First-principles data

Task: estimate the r2SCAN+rVV10//rev-vdW-DF2 result for the reaction Al(CH3CH(CH2)CH3)2(Me-amd)* → Al(CH3CH(CH2)CH3)2* + Me-amd* on Al-terminated NiAl(100) (Me-amd: N,N'-dimethylacetamidinate) (remark: this method puts whole depositions too far uphill).
Answer: reaction energy (each species adsorbed separately) -0.09 eV

Q: What does rev-vdW-DF2 on r2SCAN+rVV10 geometries give for the reaction Sn-O + NH3 → Sn-NH2 + H-O of one molecule with one Sn-O bond in amorphous ZnSnO3 (at one 2.06 Å bond picked as typical, with the attacked Sn bonded to 6 O, and the leaving O to 2 Zn and 2 Sn at angles of 91°, 98° and 104° to the bond) (remark: the same calculation in r2SCAN+rVV10 missed its lab check on reaction energies; a learned potential made the glass; other bonds change too; the search is unsure in glasses with a metal; the attacked bond doesn't fully break; includes a lasting rearrangement of the glass)?
A: The reaction energy (from the free gas and the empty glass, negative if favourable) is 1.63 eV.

Task: estimate the HSE06-D3(BJ)//r2SCAN+rVV10 result for the etch step (*Si)2SiF2 + Br(g) → (*Si)SiBrF2 + *Si• (Br• breaking the Si-Si back bond; once the site has reacted with 1 F2) on Si(100)-(2×1), with one F on each dimer atom (1.18 nm² cell) (remark: not checked against measurements; without the halogen atom's spin-orbit coupling).
Answer: reaction energy (from the separated reactants to the product, at the best site found) -1.46 eV

Q: What does rev-vdW-DF2//r2SCAN+rVV10 give for the reaction O-H* + O-GaCl2* → (O)2GaCl* + HCl (later ligand exchange; following O-H* + GaCl3 → O-GaCl2* + HCl; the grafted Ga is bonded to one O and one OH of the surface) on amorphous SiO2 with 4.1 OH per nm² (1.45 nm² cell) (remark: not checked against measurements; one patch of a glass that a learned potential made)?
A: The reaction energy (to the separated products, at the best site found) is 1.70 eV.

Task: estimate the r2SCAN+rVV10//rev-vdW-DF2 result for the reaction HfH(NH)F* → HfHF* + NH* on Hf/N-terminated HfN(100) (remark: this method puts whole depositions too far uphill).
Answer: reaction energy (each species adsorbed separately) 1.74 eV

Q: What does optB88-vdW//rev-vdW-DF2 give for H2O2* decomposition to 2 OH* on the (111) surface of iridium already carrying 1.9 cyclopentadienyl (Cp) groups per square nanometer (slab cell with a surface area of 1.61 nm²) (remark: not checked against measurements; the layer has a lower arrangement that the search missed)?
A: The reaction energy (each species adsorbed separately) is -2.59 eV.

Task: estimate the RPBE//r2SCAN+rVV10 result for the reaction Ga(C2H5)2* → GaC2H5* + H* + C2H4(g) (β-hydride elimination; the group's β H atom goes to a surface As atom that is two bonds from its site) at a threefold atom at the trench's edge and the dimer atom that it bears (Ga-H and As-Ga(C2H5)2) on otherwise pristine GaAs(001)-(2×4)β2 (in-plane supercell area 2.55 nm²) (remark: not checked against measurements; the initial surface has a lower form).
Answer: reaction energy (to the separated products) 1.80 eV and reaction energy (to the adsorbed products, before desorption) 1.73 eV

Q: What does RPBE//rev-vdW-DF2 give for *SiHOCH3 decomposition to *CH3O + *SiH over the Si-terminated (021) facet of ZrSi2 (lattice constants c < a < b) (remark: not checked against measurements)?
A: The reaction energy (each species adsorbed separately) is -0.85 eV.

Task: estimate the r2SCAN+rVV10//rev-vdW-DF2 result for the dissociation of adsorbed CH3OH to adsorbed CH2OH and H on Ru(10-15) with 1.8 preadsorbed acetylacetonate ligands per nm² (1.69 nm² cell, acac: acetylacetonate) (remark: not checked against measurements).
Answer: reaction energy (each species adsorbed separately) -0.14 eV

Task: estimate the optB88-vdW//rev-vdW-DF2 result for the elementary step cyclo[CCH2CHCHCCH2CHCH]* + O* -> cyclo[CCH2CHCHCCHCHCH]* + OH* on the Rh(100) surface (remark: not checked against measurements).
Answer: reaction energy (each species adsorbed separately) -0.11 eV

Q: What does RPBE//r2SCAN+rVV10 give for the reaction WF5* → WF4* + F* (further dissociation; following WF6 → WF5* + F*; the grafted W is bonded to one N of the surface) on bare TiN film surface, (100) orientation (in-plane supercell area 1.16 nm²) (remark: not checked against measurements; its electronic state is in doubt)?
A: The reaction energy is 0.41 eV and the reaction energy (to the product, at the best site found) is 0.48 eV.

Q: What does r2SCAN+rVV10//rev-vdW-DF2 give for the reaction SiH3Cl* → SiH2Cl* + H* on Si-terminated Mo3Si(110) precovered with 7.4 Br per nm² (1.35 nm² cell) (remark: not checked against measurements)?
A: The reaction energy (each species adsorbed separately) is 0.35 eV.

Task: estimate the rev-vdW-DF2//r2SCAN+rVV10 result for the etch step (*Ge)GeH3 + *Ge-H → *Ge + *Ge + GeH4(g) (GeH4 leaving, with a neighbour's H; once the site has reacted with 2 H2) on Si0.5Ge0.5(100)-(2×1), with one H on each dimer atom (1.22 nm² cell) (remark: not checked against measurements; may include the relief of strain in an etched pit; one random arrangement of the alloy).
Answer: reaction energy (to the adsorbed products, before desorption) 0.82 eV

Task: estimate the ωB97M-V//r2SCAN+rVV10 result for the etch step (*N)2(*NH)SiF + HCl(g) → (*N)(*NH)SiClF + *NH (HCl breaking the Si-N back bond (to *N)) on β-Si3N4(0001) with surface densities of 6.0 NH2/nm² and 6.0 NH/nm² (1.50 nm² slab cell) (remark: not checked against measurements).
Answer: reaction energy (from the separated reactants to the product) 1.32 eV and reaction energy (from the separated reactants to the product, at the best site found) 0.57 eV

Q: What does r2SCAN+rVV10//rev-vdW-DF2 give for the reaction C2H2* → 2 CH* on Si/Ti-terminated C54-TiSi2(131) (axes a < b < c) (remark: not checked against measurements)?
A: The reaction energy (each species adsorbed separately) is -0.25 eV.

Task: estimate the r2SCAN+rVV10//rev-vdW-DF2 result for the reaction Al(hfac)I* → AlI* + hfac* on Al/Cu-terminated θ-CuAl2(101) (hfac: hexafluoroacetylacetonate) (remark: this method puts whole depositions too far uphill; the surface itself rearranges).
Answer: reaction energy (each species adsorbed separately) 0.74 eV

Task: estimate the optB88-vdW//rev-vdW-DF2 result for *CH3C(CH3)N → *CH3CCH3 + *N on Ni2Al3(10-11) (Al-terminated) (remark: not checked against measurements).
Answer: reaction energy (each species adsorbed separately) -0.91 eV

Task: estimate the optB88-vdW//rev-vdW-DF2 result for the reaction Pt(CO)* → Pt* + CO* on Si-terminated PtSi(011) (axes b < a < c) precovered with 5.1 Cl per nm² (slab cell with a surface area of 1.58 nm²) (remark: this method puts whole depositions too far uphill; the surface itself rearranges).
Answer: reaction energy (each species adsorbed separately) 1.38 eV

Q: What does r2SCAN+rVV10 give for the reaction Si-O + HBr → Si-Br + H-O of one molecule with one Si-O bond in SiCO glass without hydrogen (carbon content 9 at.%, represented by Si42C10O64) (one bond selected for low ETS, r = 1.68 Å, θ(Si–O–Si) = 125°, nearest neighbors of attacked Si: 3 O and 1 C, of leaving O: 2 Si) (remark: this method missed its lab check on reaction energies; the glass is a bond-switching model)?
A: The reaction energy (from the free gas and the empty glass, negative if favourable) is -0.94 eV.

Task: estimate the optB88-vdW//rev-vdW-DF2 result for the dissociation of adsorbed cyclo[C(CH3)(SiH2)CHCHCHCH] into adsorbed cyclo[C(CH3)(SiH)CHCHCHCH] and adsorbed H on the Si-terminated (210) surface of HfSi (cell axes ordered b < c < a) (remark: not checked against measurements).
Answer: reaction energy (each species adsorbed separately) -0.01 eV

Task: estimate the r2SCAN+rVV10//rev-vdW-DF2 result for the reaction TiCpCl2* → TiCl2* + (Cp)* on Si-terminated TiSi(210) (axes b < c < a) (remark: this method puts whole depositions too far uphill).
Answer: reaction energy (each species adsorbed separately) 0.73 eV

Q: What does rev-vdW-DF2 give for the decomposition of SiI3N(CH3)2* to N(CH3)2* + SiI3* on the Si-terminated (10-11) facet of hexagonal-phase MoSi2 (remark: not checked against measurements; the surface itself rearranges; an adsorbate has partly split)?
A: The reaction energy (each species adsorbed separately) is -1.29 eV.

Q: What does r2SCAN+rVV10//rev-vdW-DF2 give for the reaction HI* → H* + I* on Mo(110) precovered with 1.1 PhMe per nm² (slab cell with a surface area of 1.75 nm²) (remark: not checked against measurements)?
A: The reaction energy (each species adsorbed separately) is -2.80 eV.

Q: What does rev-vdW-DF2//r2SCAN+rVV10 give for the reaction InMe2* → InMe* + Me* (further dissociation; following InMe3 → InMe2* + Me*; the grafted In is bonded to two O of the surface) on bare (10-10)-oriented wurtzite ZnO substrate (in-plane supercell area 1.34 nm²) (remark: not checked against measurements)?
A: The reaction energy is 0.57 eV and the reaction energy (to the product, at the best site found) is 0.59 eV.

Q: What does r2SCAN+rVV10//rev-vdW-DF2 give for the reaction Ir(cyclo[CCHCHCHCH])* → Ir* + cyclo[CCHCHCHCH]* on Si-terminated IrSi(011) (axes b < a < c) precovered with 15.3 Si per nm² (slab cell with a surface area of 1.57 nm²) (remark: this method puts whole depositions too far uphill; an adsorbed state may be short-lived; the surface itself rearranges; the layer is metastable)?
A: The reaction energy (each species adsorbed separately) is -0.10 eV.

Q: What does optB88-vdW//rev-vdW-DF2 give for the reaction Ta(N(CH3)2)5(NH2)* + H* → Ta(N(CH3)2)4(NH2)* + HN(CH3)2* on N-terminated ε-TaN(10-11) (remark: this method puts whole depositions too far uphill)?
A: The reaction energy (each species adsorbed separately) is -1.62 eV.

Q: What does rev-vdW-DF2 give for CH3C(CH)CH3(ads) → CH3C(C)CH3(ads) + H(ads) on RuAl(110) with mixed Al/Ru termination (remark: not checked against measurements)?
A: The reaction energy (each species adsorbed separately) is -0.50 eV.

Q: What does RPBE//r2SCAN+rVV10 give for the reaction SnH2* → Sn* + H2(g) (elimination from an adsorbed fragment; the group's H leaves with one of its own H atoms) bridging neighbouring atoms of two dimers in one row (Ge and Ge) on Ge(001)-(2×1) with all other surface sites capped by H (in-plane supercell area 2.56 nm²) (remark: not checked against measurements)?
A: The reaction energy (to the separated products) is -0.19 eV and the reaction energy (to the adsorbed products, before desorption) is 0.21 eV.

Q: What does rev-vdW-DF2 give for the reaction HCl* → Cl* + H* on Ru/Si-terminated CsCl-type RuSi(110) precovered with 6.2 P per nm² (slab cell with a surface area of 0.97 nm²) (remark: not checked against measurements; the surface itself rearranges)?
A: The reaction energy (each species adsorbed separately) is -0.49 eV.

Task: estimate the rev-vdW-DF2 on r2SCAN+rVV10 geometries result for the reaction La-O + NH3 → La-NH2 + H-O of one molecule with one La-O bond in amorphous-phase La2Si2O7 (one representative site: d(La–O) = 2.68 Å, attacked La neighbors 7 O, leaving O neighbors 1 Si + 3 La, ∠La–O–X = 88°, 102°, 105° from this bond) (remark: the same calculation in r2SCAN+rVV10 missed its lab check on reaction energies; a learned potential made the glass; other bonds change too; the search is unsure in glasses with a metal; includes a lasting rearrangement of the glass).
Answer: reaction energy (from the free gas and the empty glass, negative if favourable) 1.42 eV

Q: What does RPBE//rev-vdW-DF2 give for the surface reaction Mo(NH)F4(ads) + H(ads) → Mo(NH)F3(ads) + HF(ads) on Mo/N-terminated β-Mo2N(001) (remark: this method puts whole depositions too far uphill)?
A: The reaction energy (each species adsorbed separately) is 1.00 eV.

Task: estimate the rev-vdW-DF2//r2SCAN+rVV10 result for the reaction O-H* + ZnEt2 → O-ZnEt* + C2H6 (first ligand exchange) on hydroxylated monoclinic HfO2(-111) with 2.3 terminal OH, 2.3 bridging OH and 2.3 H2O per nm² (in-plane supercell area 1.31 nm²) (remark: not checked against measurements; other bonds change too).
Answer: reaction energy (from the separated reactants to the separated products) -1.01 eV, reaction energy (from the separated reactants to the adsorbed products, before desorption) -1.23 eV and desorption energy of the gaseous product 0.22 eV